Simulation summary

Ga5PdSc3 [P-62m, No. 189] was studied in optB88-vdW, where its N(E) within ~0.4 eV of EF equals 0.307 states/eV per atom.
CrMo8W2 [C2/m, No. 12] was studied in DFT (PBEsol), where its N(E) within ~0.4 eV of EF equals 0.661 states/eV per atom.
Within HSE06 hybrid DFT, a neutral Si vacancy in GdAl2Si2 [P-3m1] (30-atom cell) is found to have a N(E) within ~0.4 eV of EF of 0.293 states/eV per atom, a spin polarisation near the Fermi level of 7.57 %, a total magnetic moment per cell of 43.55 Bohr magnetons and a largest local magnetic moment (spin contribution) of 7.148 Bohr magnetons.
As substituting for Ge (site 4 of 4) in Si5CGe4 [P1] (1 in 12) was studied in HSE06 hybrid DFT, where its N(E) within ~0.4 eV of EF equals 0.075 states/eV per atom.
Al on a lattice site in gamma-Fe (sublattice concentration 1/27) was studied in r2SCAN meta-GGA, where its N(E) within ~0.4 eV of EF equals 0.814 states/eV per atom, its spin polarisation near the Fermi level equals -68.39 %, its total magnetic moment per cell equals 72.59 Bohr magnetons and its largest local magnetic moment (spin contribution) equals 2.923 Bohr magnetons.
A neutral vacant La site in In4IrLa [Pmma, No. 51] (24-site supercell) was studied in HSE06 hybrid DFT (remark: doubtful: the average over energy may be far from the value at the Fermi level itself, and can even change the other way), where its N(E) within ~0.4 eV of EF equals 0.251 states/eV per atom.
Nb at the Zr position in Au4Ti3Zr [P4mm, No. 99] (sublattice concentration 1/4) was studied in MVS, where its N(E) within ~0.4 eV of EF equals 0.511 states/eV per atom.
Within DFT-LDA, Cu2La2P3 [P-1, No. 2] is found to have a N(E) within ~0.4 eV of EF of 0.165 states/eV per atom.
Al4In3CdSc4Ag4 [Immm, No. 71] was studied in r2SCAN-L, where its N(E) within ~0.4 eV of EF equals 0.575 states/eV per atom.
Within MS0, LaPt2Si2 [Fmmm] is found to have a N(E) within ~0.4 eV of EF of 0.593 states/eV per atom.
Within DFT (PBEsol), Rh6SrGe3Si [P-6m2, No. 187] is found to have a N(E) within ~0.4 eV of EF of 0.407 states/eV per atom.
Within HISS, Cl substituting for S in AgSO4 [P-1] (1 in 6) is found to have a N(E) within ~0.4 eV of EF of 0.277 states/eV per atom.
Within r2SCAN meta-GGA, Cu5AuPt2 [I4/mmm, No. 139] is found to have a N(E) within ~0.4 eV of EF of 0.391 states/eV per atom.
Within r2SCAN+rVV10, Ir at the Pd position in B2 PdMn [Pm-3m, No. 221] (sublattice concentration 1/16) is found to have a N(E) within ~0.4 eV of EF of 0.438 states/eV per atom, a total magnetic moment per cell of 0.000 Bohr magnetons and a largest local magnetic moment (spin contribution) of 4.249 Bohr magnetons.
Sb substituting for P in ScZr2P [Cmcm] (1 in 6) was studied in MS-PBEl, where its N(E) within ~0.4 eV of EF equals 0.849 states/eV per atom.
Within r2SCAN meta-GGA, a neutral In vacancy in NiAgIn4 [P4/mmm] (24-atom cell) is found to have a N(E) within ~0.4 eV of EF of 0.407 states/eV per atom.
Al2CdZnAg4Te8 [C2, No. 5] was studied in r2SCAN meta-GGA, where its N(E) within ~0.4 eV of EF equals 0.513 states/eV per atom and its excess enthalpy over a mechanical mixture of I-4 Ag2ZnAlTe4 and I-4 Ag2CdAlTe4 equals 1.494 meV atom⁻¹.
Within HSE06 hybrid DFT, Zr substituting for Ir in MoIr3 [P63/mmc] (8.33% Zr) is found to have a N(E) within ~0.4 eV of EF of 0.514 states/eV per atom.
Within r2SCAN meta-GGA, In at the Au position in Al3Au2PtZr2Hf [Amm2, No. 38] (sublattice concentration 1/8) is found to have a N(E) within ~0.4 eV of EF of 0.339 states/eV per atom.
Within HSE06 hybrid DFT, neutral interstitial N in Sn3MgCa4 [C2/c, No. 15] (32-site supercell) is found to have a N(E) within ~0.4 eV of EF of 0.488 states/eV per atom.
Au at the In position in Bi2Te3-type In2Te3 [R-3m, No. 166] (x_Au = 25%) was studied in rVV10, where its N(E) within ~0.4 eV of EF equals 0.464 states/eV per atom.
Bi2Au7CdPd8 [Cm, No. 8] was studied in r2SCAN meta-GGA, where its N(E) within ~0.4 eV of EF equals 0.378 states/eV per atom and its excess enthalpy over a mechanical mixture of I4/mmm Pd4Au4Bi and I4/mmm Pd4Cd4Bi equals -16.78 meV atom⁻¹.
Within HSE03, Pd at the Au position in CuAuBa2 [Pmc2_1, No. 26] (sublattice concentration 1/8) is found to have a N(E) within ~0.4 eV of EF of 0.585 states/eV per atom.
Within HSE06 hybrid DFT, In substituting for W in WO2 [Fm-3m] (1 in 8) is found to have a N(E) within ~0.4 eV of EF of 0.694 states/eV per atom.